formula	space group	method	remark	formation energy [eV/atom]
YInCl6	C2/c	PET-MAD-S 1.6+D3(BJ) (machine-learned potential)	-	-2.07
Nb4W5Mo	P4/mmm	hybrid DFT (HSE06)	doubtful: it includes the strain energy of another functional's geometry	-0.06
La2Ru2GaSi	P4mm	DFT (PBEsol)	-	-0.64
Hg3Cd3SSe5	P3m1	PET-MAD-S 1.6 (machine-learned potential)	-	-0.50
SrSn2Te3	P-3m1	rVV10+SOC	-	-0.75
Ni4TiSi3	Cmm2	hybrid DFT (HSE06)	-	-0.43
Pb2Y2ZnW2O12	R-3	DFT (PBEsol)	-	-2.35
YCu2Al3	P6/mmm	DFT (PBEsol)	-	-0.45
Pd6BiTe2	I4mm	PET-MAD-S 1.6 (machine-learned potential)	-	-0.31
ZrNbV4	Cm	PET-OMAD-S (machine-learned potential)	-	0.02
TiMoNi4Ag2	P-4m2	hybrid DFT (HSE06)	-	0.28
ZrRhGa	Pnma	DFT (PBEsol)	-	-0.82
Sr4Cd3Ga	Pmm2	r2SCAN+SOC	-	-0.35
Ba3NdZn4	P4/mmm	SevenNet-0 (machine-learned potential)	-	-0.22
Ga4AlAs3Sb2	Imm2	SevenNet-0+D3(BJ) (machine-learned potential)	-	-0.24
YScAlIn3Te6	P1	PET-OMat-S (machine-learned potential)	-	-0.68
Al4NP2Sb	P3m1	mBEEF	-	-0.48
BaAgSb	P-6m2	vdW-DF3-opt2	-	-0.80
Ta2Mo5Co	Pmmm	DFT (PBEsol)	-	-0.05
CdSn3O4	I4mm	MACE-MPA-0+D3(BJ) (machine-learned potential)	-	-1.35
Li2AgSb	Amm2	hybrid DFT (HSE06)	doubtful: it includes the strain energy of another functional's geometry	-0.23
KLi2LaCl6	R3	PBEsol+D3(BJ)	doubtful: it includes the strain energy of another functional's geometry	-2.19
CoSbTe	Pmn21	DFT (PBEsol)	-	-0.29
Mo2VReS8	Imm2	optB88-vdW	doubtful: it includes the strain energy of another functional's geometry	-1.01